Simulation summary

HfCdO3 (R-3, No. 148), +0.8% biaxial strain in the (10-10) plane | PET-OMAD-S (machine-learned potential) (remark: without LO-TO splitting) | top optical phonon: 632 cm⁻¹
In2AlNSb2 (P3m1) | r²SCAN (remark: without LO-TO splitting) | top optical phonon: 687 cm⁻¹